First-principles data

Calculations on the cubic ScAl3 (110)/cubic CdTe (110) interface with r2SCAN+rVV10 with HSE06 band edges (remark: this method failed a lab check: a barrier's change between two metals on one substrate) yield an n-type barrier height of 0.24 eV and a p-type barrier height of 1.05 eV.
Calculations on the cubic ScS (100)/tetragonal SnO2 (100) interface with r2SCAN+rVV10 with HSE06 band edges (remark: this method failed a lab check: a barrier's change between two metals on one substrate) yield an n-type barrier height of -0.52 eV and a p-type barrier height of 3.37 eV.
With r2SCAN with HSE06 band edges, we obtain for a WB2/4H-SiC (000-1) stack (remark: this method failed its lab check) an n-type barrier height of 0.48 eV and a p-type barrier height of 2.66 eV.
Calculations on P4/mmm TiAl(110) on I41/amd ZrSiO4(100) with r2SCAN+rVV10 with HSE06 band edges (remark: this method failed a lab check: a barrier's change between two metals on one substrate) yield an n-type barrier height of 1.54 eV and a p-type barrier height of 4.95 eV.